DFT results

Hf5NbN6 [R32], V substituting for Hf (site 2 of 2), 1 in 20; DFT (PBEsol); substitution energy E_sub: 2.0 eV
La7In [Fm-3m], Ga substituting for In, 1 in 4; BEEF-vdW; substitution energy E_sub: 0.3 eV
Mn5Si3-type Y₅Si₃, Li-on-Si substitution, 1 in 12; r2SCAN meta-GGA; substitution energy E_sub: 3.0 eV
InMn2GaO6 [R3], Cl substituting for O (3-fold site), 1 in 24; r2SCAN meta-GGA; substitution energy E_sub: 3.0 eV
corundum-type divanadium trioxide, Sn-on-vanadium substitution, 1 in 16; r2SCAN meta-GGA; substitution energy E_sub: 3.3 eV
Ag₂GeSTe₂ [No. 8], Hg-on-Ag substitution, 1 in 12; r²SCAN+D3(BJ)-ATM (remark: doubtful: it includes the strain energy of another functional's geometry); substitution energy E_sub: 0.1 eV
NbW3CN3 [Cm], Bi substituting for W (next to 1 C and 5 N), 1 in 9; PET-OMAD-S (machine-learned potential); substitution energy E_sub: 4.8 eV
Ni8AgCu4Sn3 [Pmmm], Cd substituting for Sn (site 1 of 2), 1 in 6; MACE-MPA-0 (machine-learned potential); substitution energy E_sub: 0.9 eV
Sc₃Te₂Se₂ [No. 2], Y-on-Sc substitution (next to 3 Se and 3 Te), 1 in 12; SG4 (remark: doubtful: it includes the strain energy of another functional's geometry); substitution energy E_sub: -0.3 eV
AgPt₂Mg₄ [No. 166], Cu-on-Ag substitution, 1 in 4; DFT (PBEsol); substitution energy E_sub: 0.4 eV
cubic columbium carbide, La-on-Nb substitution, 1 in 27; r²SCAN+rVV10 (remark: doubtful); substitution energy E_sub: 3.7 eV
Hg₂CdTe₃ [No. 25], I-on-Te substitution (site 2 of 4), 1 in 12; SCAN+rVV10 (remark: doubtful); substitution energy E_sub: -0.1 eV
Ga₅In₂Sb₇ [No. 8], Si-on-Sb substitution (site 3 of 7), 1 in 21; DFT (PBEsol) (remark: doubtful); substitution energy E_sub: 0.7 eV
Ir₃AgLa₂Ge₄ [No. 21], Ni-on-Ir substitution (4-fold site), 1 in 9; r2SCAN meta-GGA; substitution energy E_sub: 0.4 eV
Sn2S3Te [P3m1], Bi substituting for Te, 1 in 4; TM (remark: doubtful: it includes the strain energy of another functional's geometry); substitution energy E_sub: 0.2 eV
ZnNiIrTa [No. 119], Cu-on-Ir substitution, 1 in 8; HSE06 hybrid DFT; substitution energy E_sub: 2.4 eV